DFT results

Task: estimate the hybrid DFT (HSE06) result for Zr₆Co₄AgAu in I4/mmm (remark: doubtful: the cells may be in different spin or electronic states, so their differences needn't come from the stated change).
Answer: average DOS within approximately ±0.4 eV of the Fermi level 0.874 states/eV per atom

Q: What does LAK give for Bi₄Se₄TeS in C2/m?
A: The theoretical band gap is 0.89 eV.

Q: What does PET-OMat-S (machine-learned potential) give for Hf₅ZrCoIn₂ in Amm2?
A: The G_Hill is 50.08 GPa, the aggregate Young's modulus Y (VRH) is 129.1 GPa, the highest phonon frequency at q = 0 for the cell used in the calculation is 215.3 cm-1, the ΔH_mix relative to Zr₆CoIn₂ (P-62m) and Hf₆CoIn₂ (P-62m) is 5.842 meV per atom, the Poisson's ratio νH in the Hill approximation is 0.289 and the longitudinal sound velocity vl (polycrystalline) is 3.886 km s⁻¹.

Q: What does PBEsol+SOC give for Mn3Ni in I4/mmm (remark: doubtful)?
A: The average DOS within approximately ±0.2 eV of the Fermi level is 1.115 states/eV per atom, the maximum spin magnetic moment on a single atom is 1.467 μ_B and the maximum magnitude of the site-projected orbital moment is 0.012 μ_B.

Q: What does DFT (PBEsol) give for the (10-10) facet of MnNi₅ in P-62m (7.4 Å film)?
A: The magnetization M is 1.10 μB per atom.

Task: estimate the DFT (r2SCAN) result for the (001) facet of V₁₁Co in Immm (12.3 Å film).
Answer: electron work function 4.81 eV

Q: What does DFT (PBEsol) give for sulfur incorporated on the tellurium sublattice (S_Te) in NaCl-type SnTe (6.25% S) (remark: doubtful: the cells may differ in a second way, such as a distortion that only some of them made, so their differences needn't come from the stated change)?
A: The theoretical electronic gap between occupied and empty levels is 0.000 eV.

Task: estimate the PET-OMAD-S (machine-learned potential) result for Hf2Pt2GaBi in I-42d.
Answer: E_form -0.81 eV per atom

Q: What does SevenNet-0 (machine-learned potential) give for V substituting for Ti (site 1 of 3) in TaTi5C4Si2 in P-3m1 (1 in 20)?
A: The substitution energy E_sub is 0.44 eV.

Task: estimate the DFT (r2SCAN) result for a neutral tantalum-site vacancy (V_Ta) (14-fold site) in Ta₃Nb₄Fe in P4/mmm (32-atom cell).
Answer: average DOS within approximately ±0.4 eV of the Fermi level 1.117 states/eV per atom, electron spin polarization in an energy window around EF -0.40 % and maximum spin magnetic moment on a single atom 2.321 μ_B

Q: What does DFT (r2SCAN) give for the (001) facet of VOF in P4₁2₁2 (7.6 Å film)?
A: The valence band maximum below the vacuum level is 3.73 eV.

Task: estimate the TM result for Mg4Ag3 in R-3 (remark: doubtful).
Answer: average DOS within approximately ±0.4 eV of the Fermi level 0.320 states/eV per atom

Q: What does HLE16 give for the (110) surface of BeCdSe2 in I-42d (6.0 Å film)?
A: The valence band maximum below the vacuum level is 7.21 eV.

Q: What does DFT (PBEsol) give for GaSc2N3 in Imm2 (remark: doubtful: it relaxed to a cell whose proportions differ from the given one's by over 8%)?
A: The reciprocal of the direction-averaged inverse hole effective mass is 2.561 mₑ.

Task: estimate the DFT-LDA result for the (11-20) facet of HgZn₂S₃ in P3m1 (9.7 Å film).
Answer: valence band maximum below the vacuum level 5.87 eV

Q: What does HSE12 give for a neutral Co-on-Ag antisite (site 2 of 2) in Co3Ag2Cu3 in Cm (24-atom cell)?
A: The average DOS within approximately ±0.4 eV of the Fermi level is 0.234 states/eV per atom.